Task: estimate the r²SCAN + transition-state theory with r²SCAN vibrations result for Pd2Si (dipalladium silicide) (P-62m) (off-stoichiometric, +0.2 at.% Pd) (remark: this method missed its lab check on diffusion in compounds; may not be converged with the cell's size; the crystal distorts easily, so it may depend on the cell; a lower path may exist).
Answer: Arrhenius activation energy at 300 °C of the net-transport (not tracer) diffusivity of Pd (along c) 0.72 eV and activation volume of the net-transport (not tracer) diffusivity of Pd (along c) 0.14 atomic volumes